Simulation summary

When a Li–Sc defect pair (LiGa–ScGa) in wurtzite GaN (space group P63mc, no. 186) (charge -2, Cs symmetry, local vibrational mode: the 7th highest of 9, in a phonon gap) is calculated with DFT-r2SCAN, the angle of the motion from the c axis (for the defect's Li) is 38 degrees. We ran DFT-r2SCAN on a Hf–H defect pair (Hf_Al–H_i) in rhombohedral perovskite LaAlO3 (charge +1, C1 symmetry, local vibrational mode: the 4th highest of 4) (remark: may depend on the cell's size and k-points) and found that its angle of the motion from the c axis (for the defect's H) is 86 degrees.